Q: What does ωB97M-V//ωB97X-D3(BJ) give for the gas-phase reaction CF3O⁻ → COF2⁻ + F (parent molecule: trifluoromethoxy radical) (remark: not checked against measurements)?
A: The dissociation energy at 0 K is 5.52 eV.

Q: What does ωB97M-V//ωB97X-D3(BJ) give for formation of the SiH3⁻ fragment ion from gas-phase Bi(SiH3)2⁻ by neutral loss of Bi(SiH3) (remark: not checked against measurements)?
A: The dissociation energy at 0 K is 2.50 eV.

Task: estimate the ωB97M-V//ωB97X-D3(BJ) result for the gas-phase dissociation Se(OEt)2⁻ → Se(OEt)⁻ + OEt (remark: not checked against measurements; a structure keeps a stray imaginary mode).
Answer: dissociation energy at 0 K 1.30 eV

Task: estimate the ωB97M-V//ωB97X-D3(BJ) result for the gas-phase dissociation GeH3(SMe)⁺ → GeH2(SMe) + H⁺ (remark: not checked against measurements).
Answer: dissociation energy at 0 K 8.14 eV

Task: estimate the ωB97M-V//ωB97X-D3(BJ) result for the reaction Mo(CO)2(NO)⁺(g) → Mo(CO)(NO)(g) + CO⁺(g) (remark: not checked against measurements; a ground state's spin is unsure).
Answer: dissociation energy at 0 K 9.15 eV

Task: estimate the ωB97M-V//ωB97X-D3(BJ) result for the gas-phase dissociation Htriaz⁻ → triaz⁻ + H (parent molecule: 1,3-diisopropyltriazene, triaz: the neutral radical of the 1,3-diisopropyltriazenido ligand) (remark: not checked against measurements; more diffuse functions might bind the anion more; the ion is at best metastable).
Answer: dissociation energy at 0 K 1.42 eV

Task: estimate the ωB97M-V//ωB97X-D3(BJ) result for the gas-phase dissociation TiCl3(OMe)⁺ → TiCl2(OMe) + Cl⁺ (remark: not checked against measurements).
Answer: dissociation energy at 0 K 6.06 eV

Task: estimate the ωB97M-V//ωB97X-D3(BJ) result for the gas-phase dissociation Si(iBu)F3⁺ → SiF3 + iBu⁺ (rearranged) (remark: not checked against measurements).
Answer: dissociation energy at 0 K 0.29 eV